Calculations on GeRhF6 (R-3) with PBEsol yield a mean atomic volume of 12.5 Å³/atom.
With LDA, we obtain for a sheet of ScGeBiTe4 (+1.5% biaxial strain in its plane) a reciprocal of the direction-averaged inverse hole effective mass of 0.560 m_0.
With DSH, we obtain for MgPb2Se4Zn (Pm, No. 6) a computed bandgap energy of 2.56 eV.
Calculations on Si3Y (Pm-3m, No. 221) with MACE-MPA-0 (machine-learned potential) yield a bulk modulus of 105 GPa.